Calculated properties

* Sc2PS (C2/m, No. 12): r2SCAN meta-GGA volume 18.3 Å³ per atom
* LaOsSi3 (I4mm): PET-MAD-S 1.6 (machine-learned potential) volume 18.4 Å³ per atom
* PtNi2Co3 (P4/mmm, No. 123): BEEF-vdW volume 12.0 Å³ per atom
* Zn2SSe (I-42d), -0.5% biaxial strain in the (110) plane: GGA-PBEsol volume 20.6 Å³ per atom